Simulation summary

According to r2SCAN on r2SCAN+rVV10 geometries, reacted SiMe2(NMe2)2 (split into C4H12NSi (on Ta), C2H5N (on Ta) and H (on Ta)) on clean Ta(110) (0.81 nm⁻² coverage) (remark: other products may be lower) has a work function with the adsorbate of 3.45 eV.
At the r2SCAN on r2SCAN+rVV10 geometries level, intact adsorbed aniline on Ru(0001) with 1 ML of H in fcc sites (0.99 nm⁻² coverage) shows a work function with the adsorbate of 4.79 eV.
At the r2SCAN on r2SCAN+rVV10 geometries level, reacted trisilylamine (split into H8NSi3 (on Cu) and H (on Cu)) on bare Cu(100) (coverage 0.99 per nm²) (remark: other products may be lower) shows a work function with the adsorbate of 4.02 eV.
At the r2SCAN on r2SCAN+rVV10 geometries level, reacted ClF3 (split into ClF (on Pt) and 2 × F (on Pt)) on clean Pt(111) (0.94 nm⁻² coverage) (remark: other products may be lower) shows a work function with the adsorbate of 6.33 eV.